According to r²SCAN, a chemically disordered alloy of YxBi1−xF3 (x = 0.25) in Pnma has a heat of mixing of 5.2 meV atom⁻¹, an Ω (regular solution model) of 0.112 eV per shared site, a density of 7.52 g/cc and an excess volume relative to Vegard's law of -0.5 %.
According to r²SCAN with HSE06 band edges, Ga on In's site in In3GaO6 in Ia-3 (in the growth that favours it most) (remark: further charges may be stable) has an E_f(q = +2, EF = E_VBM) of -0.86 eV and an E_f(q = 0, EF = E_VBM) of 0.31 eV.
According to r²SCAN, Sb interstitial migration in magnesium oxide (MgO) (1- charge state) has an E_mig for 3D diffusion of 0.80 eV.
At the r²SCAN level, a (011)-oriented surface of intermetallic CaNiPt in Imma (terminated by half a layer of Pt over Ca) shows a γ_surf of 1.4 J/m^2.
According to r²SCAN, a chemically disordered alloy of Ni1−xCox (x = 0.746) in Fm-3m has a formation enthalpy of 0.0 eV/atom.
According to HSE, the (Mg_In + V_P) complex in indium phosphide (InP) has a metastable (+/2+) double donor level above the valence band of 0.71 eV, a metastable (+/2+) double donor level below the conduction band of 0.64 eV, a metastable (0/+) donor level above the valence band of 0.29 eV and a metastable donor ionization energy (0/+) of 1.06 eV.
According to r²SCAN, copper gallium oxide (CuGaO2) in Pna2_1 has a formation energy relative to the convex hull of 174 meV atom⁻¹, an E_coh per atom of 4.44 eV/atom and a density of 5.76 g/cc. Experimentally, CuGaO2 (R-3m) has a density of 6.034 g/cm³ (X-ray).
At the r²SCAN with HSE06 band edges level, the point defect Al_Si in sinoite (Si2ON2) (remark: further charges may be stable) shows a 0–0 transition energy for electron capture starting from charge state 0 of 5.18 eV, a lattice relaxation energy for electron capture by the 0 charge state of 0.99 eV, an average phonon energy for electron capture in charge state 0 of 95 meV, a lower-bound estimate of the Huang–Rhys parameter S for electron trapping in charge state 0 of 10.4, a classical electron capture barrier ΔEb (initial charge 0) of 4.41 eV and an emission maximum assuming radiative electron capture by a center of charge 0 of 4.19 eV.
At the r²SCAN+rVV10 level, Ba6AsP2 in C2/m shows a calculated monolayer band gap of 0.00 eV.
At the HSE level, the (C_O + C_O) complex in monoclinic HfO2 (remark: C_O–C_O(+8) may not be converged; the host may rearrange around C_O–C_O(+8); a level of C_O–C_O may be missing) shows a total magnetisation (charge state +8) of 0 μB.
At the r²SCAN level, a (110)-oriented surface of intermetallic FeGa4Al in I4/mcm (terminated by 2 Ga over Ga and, on the other side, terminated by Ga over FeAl) shows a mean surface excess energy per unit area of 0.95 J/m^2 and a mean surface stress (fxx + fyy)/2 (tension positive) of 0.4 N/m.
According to HSE, the point defect Hg_Mg in ordered Mg0.5Hg0.5Te in I-42d has a (0/2+) transition level above the valence band of 0.01 eV and a (0/2+) transition level below the conduction band of 1.62 eV.